Computed values

Q: What does RPBE on rescaled rev-vdW-DF2 geometries give for subsurface interstitial C under the Ru(10-11) surface (1.5 C atoms/nm², most stable site up to 2.15 Å deep) (remark: the same calculation in rev-vdW-DF2 missed its lab check on pure metals)?
A: The absorption energy (C taken from gaseous CH4 minus 2 H2, negative if exothermic) is 2.47 eV and the energy relative to C on the surface is 1.62 eV.

Q: What does r2SCAN+rVV10 give for the reaction O-SnCl3* + NH3 → O-SnCl2(NH2)* + HCl (co-reactant's ligand exchange; following O-H* + SnCl4 → O-SnCl3* + HCl; the grafted Sn is bonded to one O of the surface) on α-cristobalite SiO2(101) at a hydroxyl coverage of 4.9 nm⁻² (one OH per silanol Si) (simulation box cross-sectional area: 1.63 nm2)?
A: The highest occupied level of the slab (after the step, with any gaseous product gone, relative to vacuum) is -7.81 eV, the lowest unoccupied level of the slab (after the step, with any gaseous product gone, relative to vacuum) is -3.20 eV and the change in the cell's outward dipole (after the step, with any gaseous product gone, from the surface before the step) is 0.45 e Å.

Task: estimate the r²SCAN result for the Ca_{Hf}–F_{i} center in monoclinic HfO2 (total spin moment of 1 μB in the -2 charge state and 0 μB in the -3 charge state, with a metastable structure in the -3 charge state) (remark: one charge is never the lowest (negative U); from an extrapolated curve; such values missed their lab check).
Answer: relaxation energy (charge -2, from the geometry of charge -3) 1.31 eV and Huang Rhys factor (charge -2, from the geometry of charge -3) 37

Task: estimate the GGA-PBEsol result for the band of the bend of NH bonded to two Si (the lower in wavenumber of 2 such; one mode per cell) at the reacting site after the step N-H* + N-Hf(NH2)3* → (N)2Hf(NH2)2* + NH3 (earlier: HfCl4 binds at N-H and loses Cl as HCl, then NH3 replaces the grafted group's Cl with NH2, releasing HCl (three times)) on (0001)-oriented β-Si3N4 with 6.0 NH2 and 6.0 NH surface species per nm² (computational cell 1.5 nm² in area) (remark: such values missed their lab check in r2SCAN+rVV10; the product may have lower forms; less sure, as it couples to atoms that were held).
Answer: harmonic wavenumber 692 cm-1

Task: estimate the r²SCAN result for N on O's site near the interface of amorphous HfO2 on amorphous InGaZn4O7 (0.8 Å into the amorphous InGaZn4O7 from interface 2, at a site bonded to 1 Hf + 1 In + 2 Zn) (remark: one site in one model; includes a wider rearrangement of the stack; the same calculation in HSE06 missed its lab check).
Answer: effective correlation energy U (charge 0) -0.42 eV

Q: What does HSE give for C on Si's site next to a vacancy of Si in 4H-SiC (space group P63mc) (in its lowest form at each charge) (remark: the spin is unsure; its two charges lie on unlike sites or axes; not checked against measurements)?
A: The transition level above valence band (0/-1) is 1.45 eV, the pressure coefficient of the transition level's height above the valence band (0/-1) is -2 meV/GPa and the pressure coefficient of the transition level's depth below the conduction band (0/-1) is 4 meV/GPa.

Task: estimate the r2SCAN+rVV10 result for the etch step *Al + *OH + HCl(g) + H2O(g) → *Al-Cl + H2O(g) + H2O(g) (HCl turning OH into H2O, with H2O as the proton's relay) on hydroxylated α-Al2O3(1-102) with 4.1 terminal and 4.1 bridging OH per nm² (simulation box with 1.22 nm² in-plane area) (remark: not checked against measurements; the path is probably at a poor site).
Answer: reaction energy (from the separated reactants to the separated products) -0.01 eV and reaction energy (from the separated reactants to the adsorbed products, before desorption) -2.33 eV

Task: estimate the DD-r2SCAN result for the Au_{Si}–N_{Si} center in Si (ground-state configuration in each charge state).
Answer: relaxation volume (charge -1, Fermi level at the valence band top) -17.8 Å³, relaxation volume (charge -1, Fermi level at the conduction band bottom) -15.1 Å³, slope of the formation energy with tensile biaxial strain in the (001) plane (charge -1, Fermi level at the valence band top, minimum over orientations) 88 meV/%, slope of the formation energy with tensile biaxial strain in the (001) plane (charge -1, Fermi level at the valence band top, maximum over orientations) 165 meV/%, slope of the formation energy with tensile strain under uniaxial stress along [110] (charge -1, Fermi level at the valence band top, minimum over orientations) 29 meV/% and slope of the formation energy with tensile strain under uniaxial stress along [110] (charge -1, Fermi level at the valence band top, maximum over orientations) 125 meV/%